When C6H4Br2 (P21/c) is calculated with r2SCAN+rVV10, the average self-force constant of C is 734 N/m, the average self-force constant of H is 228 N/m and the average self-force constant of Br is 129 N/m.